DFT results

According to r2SCAN, Al5V [P6322] has a log moment slope with log volume of 4.85 and a hydrostatic bulk modulus of 104 GPa.

According to r2SCAN, Y2Sc2Rh [C2/c] has a log moment slope with log volume of 1.29 and a hydrostatic bulk modulus of 52.7 GPa.

At the r2SCAN level, AlCo28 [I-43m] shows a log moment slope with log volume of 0.49 and a hydrostatic bulk modulus of 215 GPa.

According to r2SCAN, CaIr2O6 [Pnma] has a log moment slope with log volume of 1.08 and a hydrostatic bulk modulus of 157 GPa.

At the r2SCAN level, Co3Pt [Pm-3m] shows a log moment slope with log volume of 0.34 and a hydrostatic bulk modulus of 204 GPa.